Calculated properties

According to DFT (r2SCAN), a (110) slab of orthorhombic Ho2ScTaO7 in Imma has a surface energy of 1.81 J/m2.
According to r2SCAN+rVV10, a (210) slab of rock-salt sodium iodide has a surface energy of 0.27 J/m2.